First-principles data

With r2SCAN+rVV10, we obtain for Fm-3m AgCl(110) on C2/m Al2O3(100) a work of separation of 0.552 J m⁻², a minimum atom–atom distance between film and substrate of 2.53 Å and an interface dipole of 0.559 eV. With r2SCAN+rVV10 with HSE06 band edges, we obtain for Fd-3m Lu2Ti2O7(110) on Fd-3m Lu2Sn2O7(110) a valence band offset ΔE_v (positive if lower in the substrate) of -0.0581 eV and a conduction band offset ΔE_c (positive if lower in the substrate) of -0.238 eV.